Calculated properties

Compound & Space group & Theory & Bulk modulus B_0 [GPa] \\
\hline
Al1 O8 Se2 V1 & P21/c & r2SCAN+U+rVV10 & 48 \\
N1 Sc2 & R-3m & r2SCAN+rVV10 & 108 \\
Ca4MgZn(AsO4)4·4H2O & P-1 & r2SCAN & 86 \\
Ho1 Mn2 Si2 & I4/mmm & r2SCAN & 132 \\
3R-AgInO2 & - & r2SCAN & 127 \\
K3V3O8 & P-3m1 & r2SCAN & 61 \\
As1 In1 Te1 Zn1 & R3m & r2SCAN & 53 \\
Mg1 O10 V4 & Amm2 & r2SCAN+U & 80 \\